At the DFT-r2SCAN level, Ir3MnBa2O12 (R-3m, no. 166) shows an electrons per atom (filled shells, Ba 5p) of 5.9, a band centre from the Fermi level (filled shells, Ba 5p) of -12.37 eV, an electrons per atom (filled shells, Mn 3d) of 4.8, a band centre from the Fermi level (filled shells, Mn 3d) of -3.69 eV, an electrons per atom (filled shells, Ir 5d) of 6.2 and a band centre from the Fermi level (filled shells, Ir 5d) of -4.41 eV. According to DFT-r2SCAN, Ba7Ca5 (C2/m) has an electrons per atom (filled shells, Ba 5p) of 6.0 and a band centre from the Fermi level (filled shells, Ba 5p) of -14.63 eV. According to r2SCAN+rVV10, CH2N4O (P41212, no. 92) has an electrons per atom (filled shells, C 2p) of 1.9, a band centre from the valence band top (filled shells, C 2p) of -6.49 eV, an electrons per atom (filled shells, H 1s) of 0.5, a band centre from the valence band top (filled shells, H 1s) of -8.67 eV, an electrons per atom (filled shells, O 2p) of 4.7 and a band centre from the valence band top (filled shells, O 2p) of -3.01 eV. According to r2SCAN+rVV10, Bi4GaLa2 (P-4m2, no. 115) has an electrons per atom (filled shells, Bi 6s) of 1.7, a band centre from the Fermi level (filled shells, Bi 6s) of -10.95 eV, an electrons per atom (filled shells, Bi 6p) of 3.3 and a band centre from the Fermi level (filled shells, Bi 6p) of -2.51 eV. At the r2SCAN+U level, TaTiNiO6 (P42nm, no. 102) shows an electrons per atom (filled shells, Ni 3d) of 8.0, a band centre from the valence band top (filled shells, Ni 3d) of -3.39 eV, an electrons per atom (filled shells, Ti 3d) of 1.8, a band centre from the valence band top (filled shells, Ti 3d) of -3.52 eV, an electrons per atom (filled shells, Ta 5d) of 2.3 and a band centre from the valence band top (filled shells, Ta 5d) of -4.10 eV. According to r2SCAN+U, MgNi2P2O8 (C2/c, no. 15) has an electrons per atom (filled shells, Ni 3d) of 8.2, a band centre from the valence band top (filled shells, Ni 3d) of -2.66 eV, an electrons per atom (filled shells, P 3p) of 1.0, a band centre from the valence band top (filled shells, P 3p) of -5.49 eV, an electrons per atom (filled shells, O 2p) of 5.1 and a band centre from the valence band top (filled shells, O 2p) of -3.28 eV. According to DFT-r2SCAN, IrRh3Ba2Sb4 (P-4m2, no. 115) has an electrons per atom (filled shells, Ba 5p) of 6.0, a band centre from the Fermi level (filled shells, Ba 5p) of -13.31 eV, an electrons per atom (filled shells, Rh 4d) of 8.6, a band centre from the Fermi level (filled shells, Rh 4d) of -2.41 eV, an electrons per atom (filled shells, Ir 5d) of 8.3 and a band centre from the Fermi level (filled shells, Ir 5d) of -2.68 eV. According to DFT-r2SCAN, monoclinic AlGaO3 has an electrons per atom (filled shells, Ga 4s) of 0.5, a band centre from the valence band top (filled shells, Ga 4s) of -5.91 eV, an electrons per atom (filled shells, Ga 4p) of 0.8, a band centre from the valence band top (filled shells, Ga 4p) of -3.74 eV, an electrons per atom (filled shells, Al 3p) of 0.7 and a band centre from the valence band top (filled shells, Al 3p) of -3.78 eV. At the r2SCAN+rVV10 level, BiSr2Br (R-3m, no. 166) shows an electrons per atom (filled shells, Bi 6s) of 1.8, a band centre from the valence band top (filled shells, Bi 6s) of -9.51 eV, an electrons per atom (filled shells, Bi 6p) of 5.0, a band centre from the valence band top (filled shells, Bi 6p) of -0.88 eV, an electrons per atom (filled shells, Br 4p) of 5.7 and a band centre from the valence band top (filled shells, Br 4p) of -4.85 eV. According to r2SCAN+rVV10, MgSb2Te4 (R-3m, no. 166) has an electrons per atom (filled shells, Sb 5s) of 1.9, a band centre from the valence band top (filled shells, Sb 5s) of -9.10 eV, an electrons per atom (filled shells, Sb 5p) of 2.7, an electrons per atom (filled shells, Te 5s) of 1.9, a band centre from the valence band top (filled shells, Te 5s) of -11.32 eV and an electrons per atom (filled shells, Te 5p) of 4.5. At the DFT-r2SCAN level, PtBa3LiO6 (R-3c, no. 167) shows an electrons per atom (filled shells, Ba 5p) of 5.8, a band centre from the Fermi level (filled shells, Ba 5p) of -11.22 eV, an electrons per atom (filled shells, Pt 5d) of 7.4, a band centre from the Fermi level (filled shells, Pt 5d) of -4.30 eV, an electrons per atom (filled shells, O 2p) of 5.2 and a band centre from the Fermi level (filled shells, O 2p) of -2.29 eV. At the DFT-r2SCAN level, Sn4AuPt3La2 (P-4m2, no. 115) shows an electrons per atom (filled shells, La 5d) of 2.1, a band centre from the Fermi level (filled shells, La 5d) of -2.37 eV, an electrons per atom (filled shells, La 4f) of 0.2, a band centre from the Fermi level (filled shells, La 4f) of -1.76 eV, an electrons per atom (filled shells, Pt 5d) of 9.1 and a band centre from the Fermi level (filled shells, Pt 5d) of -3.57 eV.